DFT results

At the r2SCAN meta-GGA level, Li3BC2 (C2/m) shows a cell volume per atom of 9.6 A^3/atom. At the HSE06 hybrid DFT level, Mg2BeS3 (Imm2) (temperature: 300) shows a lattice part of the thermal conductivity parallel to c at room temperature (Boltzmann transport theory, HSE06 hybrid DFT) of 20.17 W/mK. At the r2SCAN meta-GGA level, rhombohedral Ba$_3$GaN$_3$ (R$\bar{3}$c) shows a magnetization M of 0.00 Bohr magnetons per atom. According to r2SCAN+rVV10, hexagonal LuTe (P$\bar{6}$m2) has a heat of formation of -1.32 eV per atom. According to r2SCAN meta-GGA, CuB4As3S2 (I-4m2) (temperature: 300) has a lattice thermal conductivity along the most conductive direction at room temperature (BTE, r2SCAN) of 32.67 W/mK, a directionally averaged lattice thermal conductivity κ$_l$ at room temperature for a monoisotopic composition (Peierls–Boltzmann equation, r2SCAN) of 26.32 W/mK, a Γ$_{4ph}$/Γ$_{total}$ of heat-carrying phonons at room temperature (r2SCAN, BTE) of 8.4 %, a phonon MFP at 50% of cumulative κ$_L$ at room temperature from the Boltzmann transport equation with r2SCAN of 98.5 nm, a κ$_{lat}$ along the a axis at room temperature from the phonon Boltzmann equation in r2SCAN of 32.67 W/mK and a b-axis κ$_l$ at room temperature obtained by solving the BTE with the r²SCAN functional of 32.67 W/mK. At the HSE06 hybrid DFT level, rhombohedral Ta$_2$Fe$_4$GaAl (R$\bar{3}$m) shows a calculated direct gap E$_g$^dir of 1.98 eV and a calculated fundamental gap including spin–orbit effects of 1.66 eV. At the perturbation theory (r2SCAN) level, trigonal MgZn$_2$P$_2$ (P$\bar{3}$m1) (temperature: 600, bands: hse06, carriers: electrons, doping: 19) shows an ε$_{inf}$ specified in the AMSET settings of 10.6. According to r2SCAN meta-GGA, triclinic La4Ag3AuTe8 (P1) has a bulk modulus K of 43 GPa. According to r2SCAN meta-GGA, trigonal CaAu$_2$O$_6$ (P$\bar{3}$1m) has a cell volume per atom of 13.2 A^3/atom. At the r2SCAN meta-GGA level, Ba2CeMnO6 (Fm-3m) shows a heat of formation of -3.02 eV per atom. At the r2SCAN+rVV10 level, tetragonal Mg$_2$ZnSb$_6$ (I4$_1$22) shows a G-modulus of 15 GPa and an E of 40 GPa. At the r2SCAN meta-GGA level, Mn3B4 (Immm) shows a G-modulus of 183 GPa and an E of 439 GPa.